Simulation summary

| Crystal | Space group | System | Theory | Theoretical widest gap in the density of states around E_F [eV] | Theoretical energy of the lowest unoccupied state relative to the highest occupied state [eV] | expt. |
|---|---|---|---|---|---|---|
| ordered Hf₀.₅Zr₀.₅NF | P4̄m2 | neutral hafnium vacancy (V_Hf), 24 atoms per supercell | PBEsol | 2.026 | 0.077 | - |
| ordered Ge₀.₅Si₀.₅O₂ | I4₁md | aluminum replacing germanium (Al_Ge), substitution level 1/6 | PBE+D3 | 3.150 | 0.000 | - |
| ordered TiPtGe₀.₅Si₀.₅ | P4̄m2 | phosphorus replacing germanium (P_Ge), substitution level 1/4 | PBE | 0.871 | 0.000 | - |
| SnS₂ | I4₁/amd | antimony replacing tin (Sb_Sn), substitution level 1/8 | r²SCAN+rVV10 | 0.527 | 0.000 | SnS2 (P-3m1): band gap = 2.2 eV (n-type) |